Simulation summary

Ni in Fm-3m, solute Cd on the (111) surface, unreconstructed, with the B step (close-packed, with a triangular microfacet), on the vicinal (332) surface with terraces 11.3 Å wide, one Cd per 7.3 Å of step
functional: r2SCAN+rVV10 on rescaled PBEsol geometries
remark: not checked against measurements
E_terrace − E_step (total energies at the most stable site of each kind, positive if the step is preferred): 0.40 eV
change in step energy per unit length on moving Cd from the terrace to the step: -55 meV/Å
dilute-limit Boltzmann estimate of log10(best step site occupancy/best terrace site occupancy) at 25 °C: 6.8
dilute-limit Boltzmann estimate of log10(best step site occupancy/best terrace site occupancy) at 200 °C: 4.3
dilute-limit Boltzmann estimate of log10(best step site occupancy/best terrace site occupancy) at 400 °C: 3.0

substitutional Ga at a top-layer Si site of the Si-terminated TaSi₂(101̄2) surface
functional: RPBE on rescaled rev-vdW-DF2 geometries
remark: the same calculation in rev-vdW-DF2 missed its lab check on pure metals
substitution energy of Ga for Si (Ga referenced to gas-phase GaH₃ minus 3/2 H₂, Si to solid Si): -0.87 eV
seg. energy (ref. like site at depth 4.2 Å, negative favors this site): -0.28 eV

gaseous Mo(MeCp)2, name: bis(methylcyclopentadienyl)molybdenum
functional: ωB97M-V//ωB97X-D3(BJ)
Mo 4d character of the orbital vacated on vertical ionization: 80 %
C 2p character of the orbital vacated on vertical ionization: 19 %
rms radius of the orbital vacated by ionization without geometry relaxation: 1.6 Å

Si₃₀B₈O₇₂ model of borosilicate glass with four B for every 15 Si, one H2 molecule, solute at rest in its lowest-energy site in one amorphous cell, centred 2.86 Å from the nearest atom of the solute-free host, minimum solute–host separation r(H–O) = 2.61 Å
functional: r2SCAN+rVV10
remark: the glass is a bond-switching model
atoms-in-molecules (AIM) net molecular charge: 0.00 e
intramolecular bond distance: 0.746 Å
max. glass-atom displacement: 0.05 Å
distortion energy of the glass matrix: 0.00 eV

InGaZnO₄ quenched into the amorphous state at 270 K ps⁻¹, O atom (bonded to 4 In; 3.43 Å from the defect) at interstitial H (charge -1; as H on metal; nearest metals In at 1.8 Å, In at 1.9 Å, In at 2.6 Å, Zn at 3.2 Å and In at 3.6 Å)
functional: HSE06 on r2SCAN geometries
remark: such values missed their lab check; a learned potential made the glass; usually not the lowest form at this charge
¹⁷O quadrupole coupling C_Q (eQV_zz/h): -1.42 MHz

4H-SiC, Nb at the Si position (Nb_Si), 1×10²⁰ cm⁻³ defects of charge +1 on quasi-cubic Si sites of the 4H lattice, at 300 K within the RTA, ignoring scattering by free carriers
functional: PBEsol (partly with r2SCAN force constants) + T-matrix and Boltzmann transport
remark: the same calculation in r2SCAN missed its lab check on dopants that give free carriers; the defect's scattering is probably a little low; from a small supercell, whose images affect the defect strongly
frequency below which phonons carry 50% of the heat: 2.6 THz
phonon mean free path ℓ at which the normalised accumulated κ is 50%: 1400 nm

Si2N2O in Cmc21, F on O's site next to a vacancy of Si, in its lowest form at each charge
functional: HSE06 hybrid DFT
remark: the supercell may bias an open shell's anisotropy; not checked against measurements
E_f(strained) − E_f(unstrained) for q = -2 at E_F = E_VBM, hydrostatic ΔV/V_0 = -1.5%: 104 meV
E_f(strained) − E_f(unstrained) for q = -2 at E_F = E_VBM, hydrostatic ΔV/V_0 = +1.5%: -120 meV
strain-induced shift in formation energy under -2% in-plane biaxial strain on (001), q = -2, E_F = E_VBM: 330 meV
strain-induced shift in formation energy under +2% in-plane biaxial strain on (001), q = -2, E_F = E_VBM: -473 meV
strain-induced shift in formation energy for charge state q = -2 with E_F at the valence band maximum, uniaxial stress along [100], ε = -1%: 77 meV
strain-induced shift in formation energy for charge state q = -2 with E_F at the valence band maximum, uniaxial stress along [100], ε = +1%: -101 meV

HfSi₂ in Cmcm, native Hf interstitial (Hfᵢ), most stable open-site configuration found, dumbbells excluded
functional: PBEsol + dilute-defect thermodynamics with r2SCAN vibrations
remark: not checked against measurements
log10 of the equilibrium defect site fraction (per lattice site) at 400 °C, on-stoichiometry: -42.5
log10 of the equilibrium defect concentration per lattice site at 400 °C with 0.2 at.% excess Hf: -33.6
log10 of the equilibrium defect concentration per lattice site at 400 °C with 0.2 at.% excess Si: -46.9

sp²-hybridized amorphous BN, reaction B-N + HF → B-F + H-N of one molecule with one B-N bond, attack on the B of an BN3 unit at one 1.48 Å bond chosen for a low saddle point, leaving N shared by 3 B at 102° and 143° to that bond
functional: r2SCAN+rVV10
remark: the glass is a bond-switching model
change in zero-point energy on forming the prereaction complex from the gas-phase molecule and the empty glass: 0.07 eV

reactant complex of the gas-phase abstraction Ir(EtCp)(cod) + CH3 → Ir(cyclo[C(CH2CH2)CHCHCHCH])(cod) + CH4, doublet; cod: 1,5-cyclooctadiene
functional: PBE0-D3(BJ)//ωB97X-D3(BJ)
remark: not checked against measurements
H − H(separated reactants) at 298 K: -2.8 kJ/mol

a-HfO₂ (6.7 OH/nm²), reaction HfCl4 → HfCl3* + Cl* at a full inhibitor layer of bis(dimethylamino)dimethylsilane (bound by SiMe2(NMe2)2 + H* → SiC4H12N* + C2H7N; 1.7 per nm²), surface cell area 1.19 nm², p = 10 Pa
functional: transition-state theory on HSE06-D3(BJ)//r2SCAN+rVV10
remark: not checked against measurements; includes a rearrangement of the surface; one patch of a glass that a learned potential made; with estimated vibrations
log10 of the rate constant from the adsorbed state in s⁻¹ at 250 °C: 2.0

a-Al₂O₃ (7.2 OH/nm²), reaction C4H10O3P* + H2 → BuPO3H2 + H* at a full inhibitor layer of butylphosphonic acid (bound by BuPO3H2 + OH* → PC4H10O3* + H2O; 5.4 per nm²), surface cell area 1.11 nm², p = 10 Pa
functional: transition-state theory on HSE06-D3(BJ)//r2SCAN+rVV10
remark: r2SCAN+rVV10 missed its lab check on layers' densities and losses; a higher saddle may lie on the way; one patch of a glass that a learned potential made; other bonds change too; the loss may only thin the layer; the reference surface relaxed to a lower form; the slab has a lower form
log₁₀ of the net reaction rate per surface site (s⁻¹) at 150 °C, side reactions ignored: -20.2
log₁₀ of the net reaction rate per surface site (s⁻¹) at 250 °C, side reactions ignored: -15.3
log₁₀ of the net reaction rate per surface site (s⁻¹) at 350 °C, side reactions ignored: -12.4
log₁₀ of the net reaction rate per surface site (s⁻¹) at 450 °C, side reactions ignored: -10.3

SiMe3(NMe2) adsorbed on bare TiN(111), ending in Ti, coverage 1.08 per nm², reacted: split into SiC4H10N (on Ti), 2 × H (on Ti) and CH3 (on Ti), 1 Si-C and 2 C-H bonds opened
functional: r2SCAN+rVV10
remark: this method missed its lab check; the slab's magnetism is unchecked; the slab's magnetism is probably much exaggerated; other products may be lower
reactive adsorption energy E_ads vs. gas-phase adsorbate (more negative = stronger binding): -4.98 eV

gaseous TaF, name: tantalum monofluoride
functional: B2GP-PLYP-D3(BJ)//ωB97X-D3(BJ)
remark: the singlet is spin-contaminated, so the true gap is probably about twice this; spin-contaminated
singlet energy relative to the triplet (without ZPE): 0.30 eV

amorphous SiO2 between W(110) electrodes with 1.8 more O per nm², W atom (bonded to 1 O at 2.48 Å, 1 Si at 2.53 Å and 9 W at 2.74 to 3.27 Å; in the electrode's outer plane) in a stack
functional: r2SCAN meta-GGA
remark: one small model of the interface; the stack has a lower, rebuilt form
ground-state Bader charge of W: 0.19 e

amorphous 4:1:1 indium-gallium-zinc oxide, O atom (neighbours In at 2.10 Å (which has 5 O), In at 2.20 Å (6 O), In at 2.24 Å (6 O), In at 2.25 Å (6 O); 2.66 Å from the defect) at interstitial H (charge -1; as H on metal; nearest metals Zn at 1.7 Å, In at 2.3 Å, In at 2.4 Å, In at 2.5 Å and In at 3.0 Å)
functional: LAK on r2SCAN geometries
remark: such values missed their lab check; a learned potential made the glass; usually not the lowest form at this charge; includes a lasting rearrangement of the glass
¹⁷O quadrupole coupling C_Q (eQV_zz/h): -2.26 MHz
η (EFG): 0.28

4H-SiC (P63mc) with B on 1.56% of the Si sites (7.6×10²⁰ cm⁻³), periodic array of neutral dopants, site beside 4 C (hexagonal), at the undoped r2SCAN lattice, site symmetry 3m, no spin-orbit coupling
functional: TASK on r2SCAN geometries
remark: not checked against measurements; another form is close in energy, and other methods may prefer it
E_V − E_F: 0.132 eV
CBM position above E_F: 3.046 eV

monoclinic HfO₂(001)/amorphous SiO₂ stack, O atom (bonded to 1 Si at 1.65 Å and 2 Hf at 2.11 to 2.27 Å; 2.4 Å from the defect's centre; 0.1 Å into the amorphous SiO2 from the interface) at an O vacancy (charge 0; 0.5 Å into the monoclinic HfO2 from the interface) in a stack
functional: HSE06 hybrid DFT
remark: one small model of the interface
O IAO charge (ground state): -0.86 e

4-cation-layer rutile (P42/mnm) TiO₂(110) slab in vacuum, 2×1 supercell, 2 HF adsorbed on each surface per 38 Å² cell
functional: PBEsol on r2SCAN+rVV10 geometries
remark: not checked against measurements
surface energy per unit area (mean of both faces, relative to the crystal and free HF at 0 K): -0.46 J/m²
mean HF uptake energy per molecule, relative to the adsorbate-free film (negative if downhill): -1.173 eV

aluminum- and gadolinium-doped Pca2_1 ZrO₂ with the two dopants on 3.12% and 3.12% of the cation sites respectively and 1.56% of the O sites vacant for charge compensation, zero external stress, one special quasi-random Zr₃₀AlGdO₆₃ cell, domain-wall-free switching with interchange of the spacer and polar layers
functional: DFT (PBEsol)
remark: not checked against measurements
polarisation switching barrier: 26.7 meV per formula unit
total energy change on polarization reversal with the dopant configuration frozen: 21.8 meV per formula unit
spontaneous polarization P_s (half the switched charge along c): 45.1 μC cm⁻²

the gas-phase ion-pair formation e⁻ + AlMe3(NHMe2) → AlMe2(NHMe2)⁺ + CH3⁻ + e⁻
functional: PBE0-D3(BJ)//ωB97X-D3(BJ)
remark: not checked against measurements
minimum energy thermochemically required for the reaction at 0 K: 8.35 eV

the gas-phase dissociative electron attachment e⁻ + CuBr2 → CuBr⁻ + Br
functional: PBE0-D3(BJ)//ωB97X-D3(BJ)
remark: not checked against measurements; the double hybrid and the other functionals disagree
minimum energy thermochemically required for the reaction at 0 K: 0.91 eV

Al-doped rutile TiO₂ with 2 Al replacing Ti and 1 O vacancy per 16 formula units, film orientation: (101), in-plane lattice: clamped to MoO₂, space group: P1, configuration: lowest in energy found, axes: ideal rutile cell
functional: PBEsol on r2SCAN+rVV10 geometries
remark: not checked against measurements; the rutile cell can't hold a distortion that may lower it; for one orientation of the dopants
mean Al Born charge Z* parallel to a: 3.81 e
average Born effective charge of Al along the b axis: 3.95 e
avg. Al Born effective charge (BEC, cc component): 3.57 e
mean Ti Born charge Z* parallel to a: 4.79 e
average Born effective charge of Ti along the b axis: 5.07 e
avg. Ti Born effective charge (BEC, cc component): 6.86 e

gaseous TiCl(NMe2)⁻, doublet, anion of: chloro(dimethylamido)titanium
functional: ωB97X-D3(BJ)
remark: a ground state's spin is unsure
Ti-Cl internuclear distance: 2.319 Å
Ti-N internuclear distance: 1.958 Å
angle between the Ti–Cl and Ti–N bonds: 145 degrees

gas-phase ligand exchange Ir(acac)(CO)2 + Al(CH3)3 → Ir(CH3)(CO)2 + Al(acac)(CH3)2, acac: acetylacetonate
functional: ωB97X-D3(BJ)
Ir–O interatomic distance for the bond that reacts in the first reactant: 2.04 Å
Mayer's bond order for the reacting iridium-oxygen bond in the first-listed reactant: 0.94
Ir partial charge in the first reactant (Hirshfeld scheme): 0.09 e
r(Al-C) for the reacting bond of reactant 2: 1.96 Å
Mayer bond order of the reacting Al-C bond in the second reactant: 1.05
Hirshfeld charge of the aluminum atom in the second reactant: 0.59 e

F interstitial solute at the Sigma 5 (210) symmetric tilt grain boundary with tilt axis [001] in CsCl-type NiAl, most stable site, solute coverage of 1 atom per 0.73 nm²
functional: r2SCAN meta-GGA
shortest F–Al interatomic distance involving the solute: 1.90 Å
shortest F–Ni interatomic distance involving the solute: 2.55 Å
F solute charge from Bader analysis: -1.09 e
Voronoi cell volume of the F solute: 10.9 Å3

the reaction NH3* → NH2* + H* on Ru(0001) precovered with 2.0 tmm per nm², 1.02 nm² cell, tmm: trimethylenemethane
functional: optB88-vdW//rev-vdW-DF2
remark: the same calculation in rev-vdW-DF2 missed its lab check on clean surfaces' barriers
forward activation barrier from the adsorbed reactant: 1.15 eV
reverse activation energy relative to the separately adsorbed products: 1.47 eV
TS energy shift, covered minus clean surface, gas-referenced: 0.17 eV

a-SiO₂ with 4.1 OH/nm², reaction O-H* + O-Zr(NMe2)3* → (O)2Zr(NMe2)2* + HNMe2 (later ligand exchange; following O-H* + Zr(NMe2)4 → O-Zr(NMe2)3* + HNMe2; the grafted Zr is bonded to one O of the surface), lateral cell area of 1.45 nm²
functional: r2SCAN+rVV10
remark: one patch of a glass that a learned potential made
TS distance between the H and N atoms that become bonded: 1.45 Å
TS distance between the Zr and O atoms that become bonded: 2.94 Å
TS bond length of the O–H bond that is cleaved: 1.09 Å
TS bond length of the Zr–N bond that is cleaved: 2.15 Å
lower bound on the imaginary frequency of the transition state: 157 cm^-1

MgO in Fm3̄m, Li at the Mg position (Li_Mg), charge-state-specific ground-state geometry
functional: HSE06 hybrid DFT
remark: the supercell may bias an open shell's anisotropy; a charge isn't stable at this strain; not checked against measurements
ε(+1/0) − E_VBM at -2% (001) biaxial strain, lowest-energy orientation: -0.050 eV

SiBr₂Cl₂ on Si-terminated NbSi₂(101̄2)
functional: optB88-vdW//rev-vdW-DF2
remark: the same calculation in rev-vdW-DF2 missed its lab check on binding energies
harmonic Gibbs free energy of adsorption at 10 Pa and 200 °C: 0.72 eV
harmonic Gibbs free energy of adsorption at 10 Pa and 300 °C: 0.98 eV
harmonic Gibbs free energy of adsorption at 10 Pa and 400 °C: 1.23 eV

TiSi₂ in Fddd, Pt interstitial (Ptᵢ)
functional: r2SCAN meta-GGA
QTAIM atomic charge q(Pt): -2.92 e
local magnetic moment on Pt: 0.0 Bohr magnetons
trace of the relaxation volume tensor: 27.8 Å3
d_min(Pt-Si): 2.23 Å
d_min(Pt-Ti): 2.64 Å

bond-breaking step MoOCl₄* → MoOCl₃* + Cl* on oxygen-precovered molybdenum (110), 5.3 O nm⁻², lateral cell area: 1.12 nm²
functional: rev-vdW-DF2
remark: this method missed its lab check on clean surfaces' barriers; the layer rearranges into a higher form than its reference, and a lower one may exist; the clean surface's value is doubtful
TS energy shift, covered minus clean surface, gas-referenced: 1.13 eV